r²SCAN predicts that Sc₂CuAs (111) (space group Pmmn) has a surface formation energy of 0.9 J/m^2.

r2SCAN+rVV10 predicts that Ga₂Te₂S (021) (space group Cc) has a surface formation energy of 0.5 J/m^2.

r²SCAN gives Mg₄Sb₂O₉ (0001) (space group P3̄c1) a surface formation energy of 1.0 J/m^2.

r2SCAN+rVV10 gives the (13-1) surface of KNa5(C2O4)3 (space group P-1) a surface formation energy of 0.3 J/m^2.

r²SCAN gives Fe₃NiAl₄ (101) (space group Pmma) a surface formation energy of 2.2 J/m^2.

r²SCAN predicts that ScNiGa₅ (113) (space group P4/mmm) (without spin polarization) has a surface formation energy of 1.1 J/m^2.

r²SCAN predicts that CuGaAl (111) (space group F4̄3m) has a surface formation energy of 1.2 J/m^2.

r²SCAN predicts that the (110) surface of Na8CaZnW2N8 (space group C2) (remark: may be polar) has a surface formation energy of 0.9 J/m^2.

r2SCAN+U predicts that cobalt(III) oxide (401̄) (space group C2/m) has a surface formation energy of 1.2 J/m^2.

r2SCAN+rVV10 gives tetragonal cesium azide (101) a surface formation energy of 0.3 J/m^2.

r²SCAN gives ZrSn₂ (001) (space group Cmcm) a surface formation energy of 0.9 J/m^2.

r²SCAN gives inverse spinel magnesium ferrite (103) (space group Imma) (remark: may be polar) a surface formation energy of 1.6 J/m^2.

r²SCAN gives the (112) surface of ScNiAl (space group Cmcm) (no spin) a surface formation energy of 1.7 J/m^2.

r²SCAN predicts that TiGe₂Si₉N₁₆ (101̄) (space group Pm) (remark: may be polar) has a surface formation energy of 2.5 J/m^2.

r2SCAN+rVV10 predicts that GeNb₄S₈ (101̄1) (space group P6₃/mmc) has a surface formation energy of 0.9 J/m^2.

r2SCAN+D4 gives the (01-12) surface of Ga8Si48Te7 (space group R3m) (remark: may be polar) a surface formation energy of 1.2 J/m^2.

r2SCAN+rVV10 gives SrAg₂GeS₄ (110) (space group Ama2) a surface formation energy of 0.5 J/m^2.

r²SCAN gives In₃AsSe₃ (311̄) (space group Cm) a surface formation energy of 0.5 J/m^2.

r²SCAN predicts that Li₄Zn₃S₅ (001) (space group I4̄m2) has a surface formation energy of 0.7 J/m^2.

r²SCAN predicts that tantalum hemicarbide (101̄0) (space group P3̄m1) has a surface formation energy of 3.0 J/m^2.

r2SCAN+D4 gives the (0001) surface of Sb4Te (space group R-3m) a surface formation energy of 0.1 J/m^2.

r²SCAN gives Zr₃In (001) (space group Pmma) a surface formation energy of 1.3 J/m^2.

r²SCAN gives La₄Cu₂Te₃ (203̄) (space group C2/m) a surface formation energy of 0.6 J/m^2.

r2SCAN+rVV10 predicts that RbTe₃ (131) (space group Cmcm) has a surface formation energy of 0.2 J/m^2.

r²SCAN predicts that Rb₇TlCrMo₇Sb₈O₄₈ (010) (space group Cm) (without spin polarization) has a surface formation energy of 1.1 J/m^2.

r²SCAN predicts that Zr₅Pt₂In₄ (201) (space group Pnnm) has a surface formation energy of 1.5 J/m^2.

r2SCAN+rVV10 predicts that the (100) surface of Ba6RuPo2 (space group Fm-3m) has a surface formation energy of 0.3 J/m^2.

r²SCAN predicts that BaPt₂Au₃ (112̄0) (space group P6/mmm) has a surface formation energy of 1.1 J/m^2.

r²SCAN gives Lu₂OsAl₃ (101̄1) (space group P6₃/mmc) a surface formation energy of 1.4 J/m^2.

r2SCAN+rVV10 gives Li₃In₇P₈ (112) (space group I4̄m2) (remark: may be polar) a surface formation energy of 0.8 J/m^2.

r²SCAN gives Fe₈Ga (224̄3) (space group R3̄) a surface formation energy of 2.3 J/m^2.

r²SCAN predicts that HfTa₃Ni₂ (001) (space group Fmm2) (without spin polarization) has a surface formation energy of 2.7 J/m^2.